{"formula": "Bi2Sb2S3Te2Se", "sg": "Cm", "case": "two-dimensional crystal, 2 layers thick", "xc": "PBE+D3(BJ)", "mean nearest-neighbour distance [angstrom]": 2.697, "separation of the outermost nuclei along the surface normal [angstrom]": 16.15, "average spacing between adjacent layers [angstrom]": 9.198}